Q: What does r2SCAN give for LaBiGa2O6 (space group R3)?
A: The lowest zone-centre optic mode frequency (negative when imaginary) is 90.37 cm⁻¹.

Task: estimate the r2SCAN result for Hg2Cd2SeTe3 (space group Fmm2).
Answer: lowest zone-centre optic mode frequency (negative when imaginary) 20.97 cm⁻¹, mean phonon thermal conductivity κ_ph at a temperature of 300 K 1.014 W/m·K and average lattice thermal conductivity of the isotopically pure crystal at 300 K 1.016 W/m·K

Task: estimate the r2SCAN result for LaCu2Ni3 (space group P6/mmm).
Answer: lowest zone-centre optic mode frequency (negative when imaginary) 50.70 cm⁻¹

Q: What does r2SCAN give for MgZr3N (space group Pmmm) ([100] axis strained uniaxially by -1.2%)?
A: The lowest zone-centre optic mode frequency (negative when imaginary) is 130.0 cm⁻¹.

Task: estimate the r2SCAN result for VIrCo (space group P63/mmc) (-0.75% biaxial strain in the (0001) plane).
Answer: lowest zone-centre optic mode frequency (negative when imaginary) 127.7 cm⁻¹

Q: What does PET-OMat-S+D3(BJ) (machine-learned potential) give for ordered Zr0.5Ti0.5S3 (space group Pm) (sheared by +3.6% between the [010] and [001] axes)?
A: The lowest zone-centre optic mode frequency (negative when imaginary) is 72.22 cm⁻¹.

Q: What does PET-OMAD-S+D3(BJ) (machine-learned potential) give for HfSSe (space group P3m1) (+2% (0001) biaxial strain)?
A: The lowest zone-centre optic mode frequency (negative when imaginary) is 20.84 cm⁻¹.

Task: estimate the LDA result for MnNi2Al (space group Fm-3m).
Answer: lowest zone-centre optic mode frequency (negative when imaginary) 170.9 cm⁻¹